DFT results

Compound; System; Functional; Remark; H_rel (298 K, separated reactants as zero) [kJ/mol]
intermediate species in the vapor-phase ligand exchange of MoHCl3 with AlH3 producing MoH2Cl2 and AlH2Cl; triplet, with both the old and the new bonds; ωB97M-V//ωB97X-D3(BJ); not checked against measurements; -114.9
reactant complex of the gas-phase oxidative addition Ru(cod)(CO)2 + CH3OH → RuH(CH3O)(cod)(CO)2; "singlet; cod: 1,5-cyclooctadiene"; r2SCAN-D4//ωB97X-D3(BJ); not checked against measurements; -35.5
pre-reaction complex of the gas-phase ligand exchange MoBr4 + BCl3 → MoBr3Cl + BBrCl2; triplet; PW6B95-D3(BJ)//ωB97X-D3(BJ); not checked against measurements; -13.8
the reactant complex of the gas-phase oxidative addition CuCl + HBr → CuHBrCl; singlet; PBE0-D3(BJ)//ωB97X-D3(BJ); not checked against measurements; -87.0
product complex of the gas-phase silylation Ni(CH2CHCH2)Cp + Si2Cl6 → Ni(SiCl3)Cp + SiCl3CH2CHCH2; singlet; r2SCAN-D4//ωB97X-D3(BJ); not checked against measurements; -122.6
pre-reaction complex of the gas-phase protolysis RhCl3 + PH3 → Rh(PH2)Cl2 + HCl; singlet; ωB97M-V//ωB97X-D3(BJ); "not checked against measurements; a ground state's spin is unsure"; -183.1
pre-reaction complex of the gas-phase ligand exchange ZrH2Cl2 + AlH3 → ZrH3Cl + AlH2Cl; singlet; ωB97M-V//ωB97X-D3(BJ); not checked against measurements; -171.8
the reactant complex of the gas-phase ligand exchange Ni(acac)2 + SiCl4 → Ni(acac)Cl + SiCl3OC(CH3)(CHC(CH3)(O)); "triplet; acac: acetylacetonate"; PBE0-D3(BJ)//ωB97X-D3(BJ); "not checked against measurements; a ground state's spin is unsure"; -21.9
pre-reaction complex of the gas-phase protolysis Ti(OH)2Cl2 + H2O → Ti(OH)3Cl + HCl; singlet; ωB97M-V//ωB97X-D3(BJ); not checked against measurements; -39.6
reactant-side complex (gas-phase silylation, InF3 + SiH2Cl2 → In(SiHCl2)F2 + HF); singlet; PW6B95-D3(BJ)//ωB97X-D3(BJ); not checked against measurements; -58.4
the product complex of the gas-phase protolysis Ti(N(CH3)2)4 + CH3CH(CH3)OH → Ti(CH3CH(CH3)O)(N(CH3)2)3 + HN(CH3)2; singlet; r2SCAN-D4//ωB97X-D3(BJ); not checked against measurements; -104.6
reactant complex of the gas-phase protolysis Rh(hfac)(CO)2 + (CH3)2NNH2 → Rh(CH3N(CH3)NH)(CO)2 + Hhfac; "singlet; Hhfac: hexafluoroacetylacetone (enol), hfac: hexafluoroacetylacetonate"; ωB97M-V//ωB97X-D3(BJ); not checked against measurements; -37.2
pre-reaction complex of the gas-phase ligand exchange IrHF5 + SiH4 → IrH2F4 + SiH3F; quartet; PBE0-D3(BJ)//ωB97X-D3(BJ); "not checked against measurements; strong spin-orbit coupling is left out"; -2.5
GeCl3CH3···Ga(CH3)2Cl product complex formed by gas-phase ligand exchange between GeCl4 and Ga(CH3)3; singlet; PW6B95-D3(BJ)//ωB97X-D3(BJ); not checked against measurements; -131.6
the reactant complex of the gas-phase protolysis AlCl3 + CH3SH → Al(CH3S)Cl2 + HCl; singlet; ωB97M-V//ωB97X-D3(BJ); not checked against measurements; -98.2
reactant complex of the gas-phase protolysis Pt(CH3O)(CH3)(cod) + CH3OH → Pt(CH3O)2(cod) + CH4; "singlet; cod: 1,5-cyclooctadiene"; PBE0-D3(BJ)//ωB97X-D3(BJ); not checked against measurements; -42.1
the reactant complex of the gas-phase abstraction Mo((CH3)3CN)2Cl2 + CH3 → Mo(CH3C(CH2)(CH3)N)((CH3)3CN)Cl2 + CH4; doublet; PBE0-D3(BJ)//ωB97X-D3(BJ); not checked against measurements; -6.4
pre-reaction complex of the gas-phase ligand exchange IrCl(CO)3 + Al(C2H5)3 → Ir(C2H5)(CO)3 + Al(C2H5)2Cl; singlet; ωB97M-V//ωB97X-D3(BJ); not checked against measurements; -63.3
the reactant complex of the gas-phase abstraction IrH(CO)4 + Cl → Ir(CO)4 + HCl; doublet; PW6B95-D3(BJ)//ωB97X-D3(BJ); "not checked against measurements; strong spin-orbit coupling is left out"; -95.5
the reactant complex of the gas-phase abstraction Pt(MeCp)(CH3)3 + CF3 → Pt(MeCp)(CH2)(CH3)2 + CHF3; doublet; ωB97M-V//ωB97X-D3(BJ); not checked against measurements; -7.2
pre-reactive complex in the gas-phase reaction of ZrF4 with (CH3)2NNH2 forming Zr(CH3N(CH3)NH)F3 and HF; singlet; ωB97M-V//ωB97X-D3(BJ); not checked against measurements; -108.8
pre-reaction complex of the gas-phase protolysis Zr(CH3O)Cl3 + CH3OH → Zr(CH3O)2Cl2 + HCl; singlet; PW6B95-D3(BJ)//ωB97X-D3(BJ); not checked against measurements; -74.7
the product complex of the gas-phase protolysis NbH2F3 + H2 → NbH3F2 + HF; singlet; PBE0-D3(BJ)//ωB97X-D3(BJ); not checked against measurements; 83.5
ReCl5···SiCl2 reactant complex on the gas-phase insertion pathway to Re(SiCl3)Cl4; triplet; r2SCAN-D4//ωB97X-D3(BJ); "not checked against measurements; strong spin-orbit coupling is left out"; -57.9